Within LAK, a neutral silicon vacancy (VSi) (9-fold site) in Sr$_{5}$Si$_{3}$ (space group I4/mcm) (32-site supercell, μ_Si at the Si-rich limit) (remark: doubtful: it includes the strain energy of another functional's geometry) is found to have an E$_{form}$ of 1.6 eV.
Neutral mercury on the cadmium site (HgCd) in CdHgSeTe (space group P3m1) (36-site supercell, all Δμ = 0 relative to the elemental phases) was studied in PBE (remark: doubtful: it includes the strain energy of another functional's geometry), where its E$_{form}$ equals 0.7 eV.
A neutral boron vacancy (VB) (site 1 of 2) in rhombohedral molybdenum diboride (24-site supercell, μ_Mo at the Mo-rich limit) was studied in r²SCAN, where its E$_{form}$ equals 2.1 eV.
A neutral Te vacancy (next to 4 Zn) in CdHg2Zn2Te5 (space group Imm2) (30-atom cell, from the pure elements) was studied in MACE-MPA-0 (machine-learned potential), where its E$_{form}$ equals 2.9 eV.
A neutral native iron interstitial ($\mathrm{Fe_{i}}$) in iron (Fe) (space group Fm-3m) (27-site supercell, all Δμ = 0 relative to the elemental phases) was studied in MEAM (force field), where its E$_{form}$ equals 5.5 eV.
A neutral Cu interstitial in Pb2SSe (space group P4/nmm) (32-atom cell, from the pure elements) was studied in PET-OMAD-S (machine-learned potential) (remark: doubtful: it includes the strain energy of another functional's geometry), where its E$_{form}$ equals 0.7 eV.
Within PBE, neutral lithium on the sodium site (LiNa) in NaLiTa$_{2}$O$_{6}$ (space group R3) (40-site supercell, all Δμ = 0 relative to the elemental phases) (remark: doubtful: it includes the strain energy of another functional's geometry) is found to have an E$_{form}$ of -0.4 eV.
Within PBE, a neutral titanium vacancy (VTi) in TaTiCN (space group P4/mmm) (32-site supercell, all Δμ = 0 relative to the elemental phases) is found to have an E$_{form}$ of 4.2 eV.